DFT results

r2SCAN run on Cd2ZnTeO6 [P21/c] finished: formation energy per atom = -1.35 eV per atom
HSE06 run on Cs₂Cd₂O₃ [C2/m] finished: computed min. direct gap = 2.37 eV
r2SCAN+rVV10 run on Rb₆Ba₃P₄S₁₆ [I-4c2] finished: net magnetic moment μ = 0.00 μB/atom
r2SCAN run on UWO6 [R-3] finished: ε∞ (r2SCAN) = 6.63